crystal  system  method  remark  result
α-cristobalite SiO2(101) with 4.9 single silanols per nm²  reaction O-HfCl3* + HCOOH → O-HfCl2(O2CH)* + HCl (co-reactant's ligand exchange; following O-H* + HfCl4 → O-HfCl3* + HCl; the grafted Hf is bonded to one O and one OH of the surface), 1.63 nm² cell  HSE06-D3(BJ)//r²SCAN+rVV10  r2SCAN+rVV10 missed its lab check on barriers; the saddle may be that of another motion  ΔE‡ (from the adsorbed state) 0.94 eV; TS energy vs. separated reactants -0.07 eV; ΔE‡_rev (adsorbed products) 0.06 eV; overall energy barrier including desorption (largest rise from any state to a later one) 1.10 eV
clean Si(111)-2x2, adatom model  reaction SiH2Cl2(g) → SiHCl2* + H* (dissociative adsorption; SiHCl2 goes to the Si adatom and H to the Si rest atom) at an adatom and the nearest rest atom (bare Si and bare Si), 1.54 nm² cell  HSE06-D3(BJ)//r²SCAN+rVV10  r2SCAN+rVV10 missed its lab check on barriers  ΔE‡ (from the adsorbed state) 0.64 eV; TS energy vs. separated reactants 0.10 eV; reverse barrier 2.23 eV; effective energy barrier (largest climb from any state to any later state on the path) 0.64 eV